Computed values

With HSE06, we obtain for a nearest-neighbor $\mathrm{Sc_{Hf}}$–$\mathrm{Li_{i}}$ pair in monoclinic hafnia (charge +1, spin 1/2, about C1 symmetry, nucleus: Sc with 7 O at 2.04 to 2.27 Å and 1 Li at 2.43 Å, part of the defect, 2.19 Å from the atom with the most spin) (remark: not checked against measurements) a C$_{Q}$(⁴⁵Sc) of 8.16 MHz and an EFG asymmetry parameter η of 0.37.